Simulation summary

| compound | space group | system | theory | dissolution energy of copper [eV] | Cu solution enthalpy at saturation [eV] | V(cell with one Cu solute) − V(pristine cell) [Å³] | heat of solution at saturation minus that from the element [eV] |
|---|---|---|---|---|---|---|---|
| NbTaC | #62 | single copper impurity atom | r2SCAN meta-GGA | 2.81 | 2.81 | -3.6 | 0.00 |
| TiZr4N | #12 | single copper impurity atom | r2SCAN meta-GGA | 1.43 | 2.02 | -8.8 | 0.59 |